Simulation summary

## SrLaPd2Sb2 (space group P-3m1)
r2SCAN+rVV10 results
elastic constant C11: 143 GPa
elastic constant C12: 92.2 GPa
elastic constant C13: 36.4 GPa
elastic constant C33: 88.0 GPa
elastic constant C44: 31.4 GPa
elastic constant C14: -1.6 GPa

## clinopyroxene SrCoGe2O6
r2SCAN+U results
elastic constant C11: 183 GPa
elastic constant C12: 82.0 GPa
elastic constant C13: 76.0 GPa
elastic constant C22: 154 GPa
elastic constant C23: 72.4 GPa
elastic constant C33: 196 GPa

## Sr2Pd3Si2 (space group C2/m)
r2SCAN meta-GGA results
elastic constant C46: -2.1 GPa

## LaRh2Sn4 (space group Pnma, orthorhombic)
r2SCAN meta-GGA results
elastic constant C11: 149 GPa
elastic constant C12: 68.0 GPa
elastic constant C13: 58.2 GPa
elastic constant C22: 183 GPa
elastic constant C23: 93.2 GPa
elastic constant C33: 143 GPa

## MgPd7As2 (space group I4/mmm, tetragonal)
r2SCAN meta-GGA results
elastic constant C11: 199 GPa
elastic constant C12: 123 GPa
elastic constant C13: 124 GPa
elastic constant C33: 189 GPa
elastic constant C44: 53.6 GPa
elastic constant C66: 58.6 GPa

## Rb2AgI3 (space group Pnma)
r2SCAN+rVV10 results
elastic constant C11: 19.7 GPa
elastic constant C12: 13.3 GPa
elastic constant C13: 10.9 GPa
elastic constant C22: 23.5 GPa
elastic constant C23: 9.5 GPa
elastic constant C33: 24.7 GPa

## HfTeSe (space group C2/m, monoclinic)
r2SCAN+rVV10 results
elastic constant C11: 35.6 GPa
elastic constant C12: 14.1 GPa
elastic constant C13: 17.5 GPa
elastic constant C22: 101 GPa
elastic constant C23: 15.6 GPa
elastic constant C33: 82.1 GPa

## Ca2CuSn2 (space group C2/m)
r2SCAN meta-GGA results
elastic constant C11: 94.0 GPa
elastic constant C12: 26.2 GPa
elastic constant C13: 27.4 GPa
elastic constant C22: 103 GPa
elastic constant C23: 35.3 GPa
elastic constant C33: 93.3 GPa

## Y2Pt9Al (space group Cmmm, orthorhombic)
r2SCAN meta-GGA results
elastic constant C44: 43.3 GPa
elastic constant C55: 80.3 GPa
elastic constant C66: 66.4 GPa

## β′-Gd2Mo3O12
r2SCAN meta-GGA results
elastic constant C44: 26.6 GPa
elastic constant C55: 27.0 GPa
elastic constant C66: 33.8 GPa

## TaPt6Ga (space group P4/mmm, tetragonal)
r2SCAN meta-GGA results
elastic constant C11: 355 GPa
elastic constant C12: 208 GPa
elastic constant C13: 202 GPa
elastic constant C33: 343 GPa
elastic constant C44: 104 GPa
elastic constant C66: 119 GPa

## C3H5CuIN3S (space group P21/c, monoclinic)
r2SCAN+rVV10 results
elastic constant C46: -0.5 GPa